At the PBE level, the monoclinic AsGa₃PSb (010) surface in Cm (6.2 Å film) shows a mean distance to the nearest neighbour of 2.447 Å, a distance between the film's outermost nuclei of 4.852 Å and a shortest distance between two atoms of 2.350 Å.